Calculated properties

* cubic Na3SbO4 in I-43m: revTPSS (remark: doubtful: it includes the strain energy of another functional's geometry) E_form -1.5 eV per atom [measured: Na3SbO4 (phase not stated): formation enthalpy = -346.4 kcal/mol]
* tetragonal In4CuAu in I422: WC E_form -0.1 eV per atom
* monoclinic VHfN2F2 in Pm: DFT (PBEsol) E_form -2.0 eV per atom
* trigonal Hg3SSeTe in P3m1: DFT (PBE) E_form -0.2 eV per atom
* B2 RhIn: DFT-LDA (remark: doubtful: it includes the strain energy of another functional's geometry) E_form -0.4 eV per atom
* rhombohedral Cu3Al2 in R-3m: SevenNet-l3i5 (machine-learned potential) E_form 0.0 eV per atom [measured: Cu3Al2 (phase not stated): formation enthalpy = -26.2 kcal/mol (298 K)]
* monoclinic TaSi3C4 in Cm: r2SCAN meta-GGA E_form 0.4 eV per atom
* CsCl-type CaPd in Pm-3m: MACE-MPA-0 (machine-learned potential) E_form -0.7 eV per atom
* rhombohedral BiSb3Se2Te4 in R3m: MACE-MPA-0+D3(BJ) (machine-learned potential) E_form -0.2 eV per atom
* BaMg2P2 in P-3m1: DFT (PBEsol) E_form -1.0 eV per atom
* Ga4Al3P7 in R3m, R3m order with 14% unlike pairs: PET-OMAD-S (machine-learned potential) E_form -0.5 eV per atom
* tetragonal Zr2BiNaO6 in P4mm: DFT (PBE) E_form -2.6 eV per atom
* trigonal HfSSe in P3m1: MACE-MPA-0 (machine-learned potential) (remark: doubtful: it includes the strain energy of another functional's geometry) E_form -1.5 eV per atom
* cubic HfPbSr2O6 in Fm-3m: rSCAN (remark: doubtful: it includes the strain energy of another functional's geometry) E_form -2.8 eV per atom
* monoclinic W2InCuO8 in P2: DFT (PBEsol) E_form -1.9 eV per atom
* LaZnSbSe in P4/nmm: SevenNet-l3i5 (machine-learned potential) (remark: doubtful: it relaxed to a cell whose proportions differ from the given one's by over 8%) E_form -1.0 eV per atom
* rhombohedral GaSc4N5 in R-3m: DFT-LDA (remark: doubtful: it includes the strain energy of another functional's geometry) E_form -2.2 eV per atom
* Ta3MoC4 in Pm-3m: DFT-LDA (remark: doubtful: it includes the strain energy of another functional's geometry) E_form -0.5 eV per atom
* orthorhombic AlGaTlSb3 in Imm2: PBE+D3(BJ) (remark: doubtful: it includes the strain energy of another functional's geometry) E_form 0.0 eV per atom
* monoclinic Sn2Hf2S7Se in Cm: DFT (PBEsol) E_form -0.9 eV per atom
* orthorhombic ZrTiNi4Si4 in Cmmm: r2SCAN meta-GGA (remark: doubtful: it includes the strain energy of another functional's geometry) E_form -0.7 eV per atom
* monoclinic Al2GaScO6 in Cm: r2SCAN meta-GGA (remark: doubtful: it includes the strain energy of another functional's geometry) E_form -3.0 eV per atom
* rhombohedral OsNbLi2S6 in R3: RPBE (remark: doubtful: it includes the strain energy of another functional's geometry) E_form -0.5 eV per atom
* Ba2TaTiO6 in P4/mmm: rSCAN (remark: doubtful: it includes the strain energy of another functional's geometry) E_form -3.4 eV per atom
* cubic W2NaO4 in Fd-3m: DFT (PBEsol) E_form -1.5 eV per atom
* monoclinic Mo2Sn2Se7Te in Pm: PBE+D3(BJ) E_form -0.3 eV per atom
* monoclinic Mn4Tl2O9 in C2/m: PBE+U E_form -1.6 eV per atom
* tetragonal Co2PdMn in P4mm: optB88-vdW (remark: doubtful: it includes the strain energy of another functional's geometry) E_form 0.1 eV per atom
* monoclinic Mg3N2O8 in P21/c: SevenNet-0 (machine-learned potential) E_form -1.3 eV per atom
* tetragonal MoWO6 in P4mm: SCAN (remark: doubtful: it includes the strain energy of another functional's geometry) E_form -2.2 eV per atom
* rhombohedral B4NAsSb2 in R3m: DFT-LDA E_form 0.5 eV per atom
* orthorhombic Ni4Sm2Ca2Si3 in Cmcm: DFT (PBE) E_form -0.6 eV per atom